First-principles data

AgAuF4 (Pmmn), 2 + 2 superlattice
functional: rev-vdW-DF2
electronic DOS in a window of about ±0.4 eV centered on the Fermi energy: 0.489 states/eV per atom

NbTaCo₃Ag (R3m, rhombohedral)
functional: r2SCAN+rVV10
electronic DOS in a window of about ±0.4 eV centered on the Fermi energy: 1.334 states/eV per atom

InGaBiAs (Pmm2, orthorhombic), 3 + 3 superlattice
functional: DFT-r2SCAN
ΔEf: -0.2 eV/atom

Sr₂La₂LiCuS₂Te₄ (Amm2, orthorhombic), 1 + 1 superlattice
functional: PET-OMat-S (machine-learned potential)
highest Γ-point phonon frequency of the simulation cell: 355.9 cm-1

MnCo₂Al₄ (P4/mmm, tetragonal)
functional: DFT-PBEsol
remark: not the ground state
ΔEf: -0.4 eV/atom

LuBiO4 (C2/c)
functional: SevenNet-l3i5 (machine-learned potential)
polycrystalline shear modulus in the Voigt-Reuss-Hill approximation: 50.50 GPa
Hill-averaged Young's modulus: 132.0 GPa
Poisson's ratio νH in the Hill approximation: 0.307
polycrystalline longitudinal sound velocity: 4.364 km/s
vt (polycrystal): 2.303 km/s
Debye temperature (elastic): 325.8 K

HfZrNi₂Au₂Si₄ (P4̄m2, tetragonal), 1 + 1 superlattice
functional: PET-OMat-S (machine-learned potential)
incompressibility: 155 GPa

Mn₂PtNi₃ (P4/mmm, tetragonal)
functional: PBEsol+DMFT
largest local d moment surviving at long times in the paramagnet: 3.453 μ_B
largest equal-time local magnetic moment of any d shell: 3.628 μ_B

Ta₄Al₃Si₃ (P2/m, monoclinic), 1 + 1 superlattice
functional: PET-OMat-S (machine-learned potential)
volume per atom: 16 Å³/atom

BaCuSi2 (Cmcm)
functional: DFT-HSE06
calculated band gap: 0.0 eV

VZnAlGa (Pmm2, orthorhombic), 4 + 4 superlattice
functional: PET-OMAD-S (machine-learned potential)
volume per atom: 14 Å³/atom

Li₃AgH₄Se₂S₂ (P1, triclinic), 1 + 1 superlattice
functional: DFT-HSE06
volume per atom: 18 Å³/atom